Simulation summary

C2 Hf1 Nb1 W1 in R3m, no. 160 by N12 -> volume 12.6 Å³/atom
Cd1 Sb4 Te1 Tl4 in R3m, no. 160 by PET-MAD-S 1.6 (machine-learned potential) -> formation energy -0.04 eV/atom
Ni5Al in Cmmm, -4.5% uniaxial strain along [001], other dimensions held by r²SCAN -> density of states within about 0.2 eV of the Fermi level 0.740 states/eV per atom, spin polarisation near the Fermi level -49.87 %, largest spin moment on one atom 0.486 μB, energy relative to the unstrained cell 20.15 meV/atom, uniaxial stress, positive in tension -13.66 GPa
Ag1 Au1 K6 O2 in P-6m2, no. 187 by mTASK -> mean electron effective mass 2.82 m_e
Al1 Ga3 N1 Sb3 in Pmm2, no. 25 by LDA -> density of states within about 0.2 eV of the Fermi level 0.119 states/eV per atom
ordered Sc2In0.5Al0.5 in P-6m2, no. 187 by PBEsol -> bulk modulus 74 GPa
Al3 As4 Ga5 Sb4 in Amm2, no. 38, under uniaxial strain of +3% in the [100] direction, other dimensions fixed by PBEsol -> energy relative to the unstrained cell 7.747 meV/atom, uniaxial stress, positive in tension 3.104 GPa
In5P2Bi3 in I-4m2 by r²SCAN -> density 6.368 g/cm³, mean distance to the nearest neighbour 2.734 Å, lattice constant a 4.520 Å, lattice constant c 32.24 Å, mean distance from the Bi site to its 4 nearest neighbours 2.873 Å